Computed values

r2SCAN+rVV10 predicts that CO2 adsorbed on dried amorphous SiO2, with strained, exposed Si and 1.4 free OH per nm² (coverage 0.69 per nm², intact) (remark: one small patch, and a learned potential made the glass; the surface is metastable, as it has a lower form; at best metastable, as a reacted form is lower in r2SCAN+rVV10) has a net atoms-in-molecules (Bader) charge on the adsorbate of -0.01 e and an adsorption-induced change in vacuum level, ΔE_vac of -0.02 eV.
r2SCAN+rVV10 gives HI adsorbed on hydroxylated α-Al2O3(0001), with 15.3 bridging OH per nm² (coverage 0.73 per nm², intact) (remark: at best metastable, as a reacted form is lower in r2SCAN+rVV10) a net atoms-in-molecules (Bader) charge on the adsorbate of -0.01 e and an adsorption-induced change in vacuum level, ΔE_vac of 0.06 eV.
r2SCAN+rVV10 gives acetylacetone (enol) adsorbed on Si(111), with one Cl on each top Si atom (coverage 0.87 per nm², intact) a net atoms-in-molecules (Bader) charge on the adsorbate of 0.01 e and an adsorption-induced change in vacuum level, ΔE_vac of -0.05 eV.
r2SCAN+rVV10 gives CF3COOH(ads) on a-HfO2, OH site density 6.7 /nm² (intact molecule, surface coverage 0.84 nm^-2) (remark: one small patch, and a learned potential made the glass; at best metastable, as a reacted form is lower in r2SCAN+rVV10; a bond of the surface opens) a net atoms-in-molecules (Bader) charge on the adsorbate of -0.24 e and an adsorption-induced change in vacuum level, ΔE_vac of 0.38 eV.
rev-vdW-DF2 gives Mo(cyclo[CCHCHCHCH])/Mo(111) a net QTAIM charge on the adsorbate of -0.92 e, a work function shift on adsorption at 1 adsorbate per 1.2 nm² of -0.22 eV and a highest harmonic wavenumber of the adsorbate of 3097 cm⁻¹.
r2SCAN+rVV10 gives atomic F adsorbed on bare cubic TaN(100), distorted (at an adsorbate coverage of 0.65 per square nanometre) (remark: distant slab atoms move, so it may depend on the cell's size; the thin slab distorts; the surface is metastable, as it has a lower form) a net atoms-in-molecules (Bader) charge on the adsorbate of -0.71 e, an adsorbate-induced work-function shift, Δφ of 0.27 eV and a size of the Hirshfeld-partitioned spin moment on the adsorbed species of 0.00 Bohr magnetons.
rev-vdW-DF2 predicts that CH3O on Ru(10-11) has a net QTAIM charge on the adsorbate of -0.46 e, a work function shift on adsorption at 1 adsorbate per 0.93 nm² of -0.65 eV and a highest harmonic wavenumber of the adsorbate of 3020 cm⁻¹.
r2SCAN+rVV10 gives NH3 adsorbate on a clean TiSi2(001) substrate (C54 phase) (intact molecule, surface coverage 0.64 nm^-2) (remark: the thin slab distorts; the surface is metastable, as it has a lower form) a net atoms-in-molecules (Bader) charge on the adsorbate of 0.04 e and an adsorbate-induced work-function shift, Δφ of -0.50 eV.